DFT results

Experiment gives LuIr (Pm-3m) a formation enthalpy of -0.886 eV/atom (298 K, high temperature calorimetry).
Task: estimate the r²SCAN result for B2 LuIr (Pm-3m).
Answer: E_form -1.0 eV per atom

Task: estimate the r²SCAN+rVV10 result for LiPt2Te3 (P-3m1).
Answer: theoretical density 8.74 g/cm3, energy relative to competing phases 55 meV/atom and E_coh per atom 4.10 eV per atom